When interstitial H near the nitrided SiO2/4H-SiC(11-20) interface (amorphous SiO2 layer, 2.1 Å away from interface 1, bonded to 1 nitrogen when the charge is +1 and to 1 silicon when it is -1) is calculated with TASK (remark: one site in one model; one charge is only metastable; its rebonding leaves an atom further out short of a bond; its depth differs with its charge; the same calculation in HSE06 missed its lab check), the transition level above valence band of 4H-SiC (+1/0) is 3.03 eV.